{"formula": "wurtzite ZnO with 75% Mg on the cation sublattice", "case": "zero stress, one Mg36Zn12O48 SQS supercell, coherent switching path through the planar layered-hexagonal structure", "xc": "r2SCAN", "remark": "the same calculation in r2SCAN+rVV10 missed its lab check; real films switch at far lower fields", "intrinsic coercive field from the path's steepest slope (forward) [MV/cm]": 12.0, "intrinsic coercive field from the path's steepest slope (backward) [MV/cm]": 12.1}
{"formula": "amorphous mixed oxide of indium, gallium and zinc in the atomic proportions 2:1:2", "case": "O atom (bonded to 1 In and 2 Zn; to 2 In and 1 Zn without the defect; 3.01 Å from the defect) at an O vacancy (charge +2; the missing O was bonded to 1 Ga and 3 Zn; nearest metals Ga at 2.1 Å, Zn at 2.2 Å, Zn at 2.3 Å, Zn at 2.7 Å and Zn at 3.2 Å)", "xc": "r2SCAN", "remark": "not checked against measurements; a learned potential made the glass; includes a lasting rearrangement of the glass; without the cell's charged background, about 0.2 eV higher per unit of positive charge; with the core hole its sign may differ", "initial-state O 1s binding-energy shift (relative to its element's mean in the defect-free film) [eV]": 0.36, "initial-state O 1s binding-energy shift (relative to the same atom without the defect) [eV]": 0.36}
{"formula": "GeAsSe", "sg": "Pnna, no. 52", "case": "H_Se", "xc": "DD-RSH-CAM", "remark": "a charge may not be stable; this method missed its lab check", "transition level above valence band (+1/0) [eV]": 1.19, "transition level below conduction band (+1/0) [eV]": 1.29, "transition level above valence band (0/-1) [eV]": 1.40, "transition level below conduction band (0/-1) [eV]": 1.08}
{"formula": "m-HfO2(010) between two W(110) contacts (5.6 extra O/nm²)", "case": "added Cl atom (bonded to 2 W at 2.57 to 2.58 Å and 2 Hf at 2.74 to 2.96 Å; 2.1 Å into the monoclinic HfO2(010) from the electrode's outer plane) at Cl on O's site (2.1 Å into the monoclinic HfO2(010) from the electrode's outer plane) in a stack", "xc": "PBEsol ΔSCF on r2SCAN geometries", "remark": "atoms' shifts narrowly missed their lab check; one small model of the interface; includes a wider rearrangement of the stack; atoms move off their sites; the oxide's binding energies are probably too high", "core-level Cl 2p3/2 binding energy (from the Fermi level, calibrated to one measured line) [eV]": 199.91}
{"formula": "gas-phase dissociation CoCp(CO)(N2) → Co(CO)(N2) + Cp", "xc": "PBE0-D3(BJ)//ωB97X-D3(BJ)", "remark": "not checked against measurements; a ground state's spin is unsure", "bond dissociation energy at 0 K [eV]": 2.94}
{"formula": "amorphous HfO2/amorphous SiO2 heterostructure", "case": "O atom (bonded to 1 Si at 1.64 Å and 2 Hf at 2.12 to 2.31 Å; 2.6 Å from the defect's centre; 0.2 Å into the amorphous SiO2 from the interface) at interstitial H (charge -1; 0.5 Å into the amorphous SiO2 from the interface) in a stack", "xc": "HSE06 ΔSCF", "remark": "atoms' shifts narrowly missed their lab check; one small model of the interface; includes a wider rearrangement of the stack", "core-level O 1s binding-energy shift (relative to the same atom without the defect) [eV]": 0.58}
{"formula": "Cu", "sg": "Fm-3m, no. 225", "case": "F_i, F at its preferred site, with 6 Cu in its coordination shell", "xc": "r2SCAN", "Bader charge of F [e]": -0.80, "Bader volume of F [Å³]": 8.0}
{"formula": "dried non-crystalline SiO2 featuring exposed, strained Si sites and free OH groups at an areal density of 1.4 nm⁻²", "case": "reaction O-H* + HfCl4 → O-HfCl3* + HCl at a full inhibitor layer of aniline (bound by aniline → C6H6N* + H*; 1.4 per nm²), 1.45 nm² supercell", "xc": "r2SCAN+rVV10", "remark": "not checked against measurements; one patch of a glass that a learned potential made; the slab has a lower form", "transition-state energy (relative to the separated reactants) [eV]": -0.59, "activation barrier (from the adsorbed state) [eV]": 0.60, "shift of the transition-state energy by the inhibitor (inhibited less uninhibited surface, each at its best site) [eV]": -0.27, "reaction energy (from the separated reactants to the adsorbed products) [eV]": -1.05, "reaction energy (from the separated reactants to the separated products) [eV]": -0.50}
{"formula": "dissociation of adsorbed MoOF into adsorbed MoF and O on C-precovered Mo(110) (8.9 C atoms per nm²)", "case": "surface cell area 1.12 nm²", "xc": "harmonic transition-state theory on optB88-vdW//rev-vdW-DF2", "remark": "the same calculation in rev-vdW-DF2 missed its lab check on clean surfaces' barriers; the surface itself rearranges; the layer rearranges into a higher form than its reference, and a lower one may exist; the layer has a lower arrangement that the search missed; may include a further rebuilding of the surface", "log10 of the backward rate constant in s⁻¹ (300 °C, per site at unit coverages)": 4.1}
{"formula": "InGaZnO4 quenched into the amorphous state at 270 K ps⁻¹", "case": "O atom (neighbours Ga at 1.83 Å (which has 4 O), Ga at 1.86 Å (3 O), Zn at 1.97 Å (4 O); 3.02 Å from the defect) at an O vacancy (charge 0; the missing O was bonded to 1 In, 1 Ga and 1 Zn; nearest metals Zn at 1.3 Å, Ga at 2.0 Å, In at 2.4 Å, Ga at 3.2 Å and Ga at 3.5 Å)", "xc": "r2SCAN ΔSCF", "remark": "not checked against measurements; a learned potential made the glass", "core-level O 1s binding-energy shift (relative to its element's mean in the defect-free film) [eV]": 0.44}
{"formula": "gas-phase dissociative electron attachment e⁻ + SiHEt → SiEt + H⁻", "xc": "r2SCAN-D4//ωB97X-D3(BJ)", "remark": "not checked against measurements", "thermochemical threshold energy at 0 K [eV]": 2.44}
{"formula": "CH2 on Ir(111) with 7.8 preadsorbed CH per nm²", "case": "surface cell area 1.03 nm²", "xc": "rev-vdW-DF2", "net Bader charge on the adsorbate [e]": -0.20, "work function change on adsorption [eV]": -0.10, "highest harmonic wavenumber of the adsorbate [cm-1]": 3018}
{"formula": "SiH2I2 adsorbed on Co/Si-terminated CoSi2(110)", "xc": "detailed balance with unit sticking on optB88-vdW//rev-vdW-DF2", "remark": "the same calculation in rev-vdW-DF2 missed its lab check on binding energies", "log10 of the desorption rate constant in s⁻¹ (200 °C)": 6.7, "log10 of the desorption rate constant in s⁻¹ (300 °C)": 8.4, "log10 of the desorption rate constant in s⁻¹ (400 °C)": 9.6}
{"formula": "AlH(CH3)Cl(a) → AlH(CH3)(a) + Cl(a) on IrAl(110)-Al/Ir", "xc": "harmonic transition-state theory on RPBE//rev-vdW-DF2", "log10 of the reaction probability per collision from the gas (300 °C)": 0.0}
{"formula": "amorphous oxide of In and Ga in the atomic ratio 1:1", "case": "36 In atoms, defect-free, melt-quenched sample 2", "xc": "r2SCAN", "remark": "not checked against measurements; a learned potential made the glass", "mean initial-state In 1s binding-energy shift (of the 13 bonded to 5 O, relative to the mean of all) [eV]": 0.11, "mean initial-state In 1s binding-energy shift (of the 23 bonded to 6 O, relative to the mean of all) [eV]": -0.06}
{"formula": "HfO2", "sg": "Pca2_1, no. 29", "case": "V_Hf, M_tot = 1 μ_B at q = -1, M_tot = 0 μ_B at q = -2", "xc": "HISS + one-dimensional multiphonon theory with HSE06 coupling", "remark": "from an extrapolated curve; near or past the s-wave limit, so it only shows fast capture; such values missed their lab check badly, and real capture can be far faster", "direct multiphonon capture cross-section at 300 K (hole capture at charge -2) [cm²]": 3.1e-14}
{"formula": "gaseous GaF2", "case": "name: gallium difluoride", "xc": "r2SCAN-D4//ωB97X-D3(BJ)", "remark": "not checked against measurements", "vertical ionization energy [eV]": 10.59, "adiabatic ionization energy [eV]": 9.39, "vertical electron affinity [eV]": 2.32, "adiabatic electron affinity [eV]": 2.76, "anion vertical detachment energy [eV]": 3.16}
{"formula": "TiN", "sg": "Fm-3m, no. 225", "case": "random substitution of nitrogen by hydrogen, c = 2.9/100 per lattice site, or 6% relative to N sites only", "xc": "PBEsol", "typical distance from H to the nearest H [Å]": 4.44, "typical distance from H to the nearest N [Å]": 2.96, "typical distance from H to the nearest Ti [Å]": 2.15, "typical distance from N to the nearest N [Å]": 2.96, "typical distance from N to the nearest Ti [Å]": 2.09, "typical distance from Ti to the nearest Ti [Å]": 2.92}
{"formula": "Ta(N(CH3)2)2N adsorbed on N-terminated ε-TaN(10-11)", "xc": "r2SCAN+rVV10//rev-vdW-DF2", "remark": "the same calculation in rev-vdW-DF2 missed its lab check", "formation energy (against Ta(s), CH4(g), NH3(g) and H2(g)) [eV]": -0.68}
{"formula": "gaseous IrO2Br2", "case": "name: dibromodioxoiridium", "xc": "binary-encounter-Bethe (BEB) theory on Hartree-Fock orbitals with an ωB97M-V threshold", "remark": "not checked against measurements; its ionization threshold is unsure; Hartree-Fock's electronic state may differ from DFT's", "electron-impact ionization rate coefficient (Maxwellian electrons, kT = 2 eV) [m³/s]": 2.6e-16, "electron-impact ionization rate coefficient (Maxwellian electrons, kT = 3 eV) [m³/s]": 2.4e-15, "electron-impact ionization rate coefficient (Maxwellian electrons, kT = 5 eV) [m³/s]": 1.7e-14, "electron-impact ionization rate coefficient (Maxwellian electrons, kT = 10 eV) [m³/s]": 9.1e-14}
{"formula": "hydrogen interstitial near the heterointerface of an amorphous HfO2 film on amorphous InGaZnO4", "case": "within amorphous InGaZnO4, 1.9 Å off interface 1, attached to 1 O in charge state q = +1, to 1 O in charge state q = -1", "xc": "HSE06", "remark": "one site in one model; the H stays a proton, with its electrons on the stack's own atoms", "net spin moment (charge state -1) [μB]": 0.00, "length of the H atom's shortest bond, to O (charge state -1) [Å]": 1.014, "intrinsic atomic orbital (IAO) charge of the H atom (charge state -1) [e]": 0.36}
{"formula": "amorphous-phase Al2O3", "case": "one Ar atom", "xc": "rev-vdW-DF2 on r2SCAN+rVV10 geometries", "remark": "not checked against measurements; a learned potential made the glass; in some cells the gas only turns or shifts at the saddle, or a lower path may be missing", "barrier to permeation (highest point of the easiest path through the glass, relative to the free gas, median over 5 cells) [eV]": 4.74}
{"formula": "SiCl2N(CH3)2* → N(CH3)2* + SiCl2* step on the Si-terminated ZrSi2(021) slab (bulk axes ordered c < a < b)", "xc": "rev-vdW-DF2", "N-Si distance in the transition state (breaking bond) [Å]": 2.77, "magnitude of the transition state's imaginary frequency (rigid slab) [cm-1]": 141, "net Bader charge on the adsorbate in the transition state [e]": -0.93, "zero-point correction to the forward barrier [eV]": -0.05}
{"formula": "gaseous PH2F", "case": "name: fluorophosphine", "xc": "ωB97M-V without VV10//ωB97X-D3(BJ)", "dipole moment [D]": 1.34, "mean static electronic polarizability [Å³]": 4.26}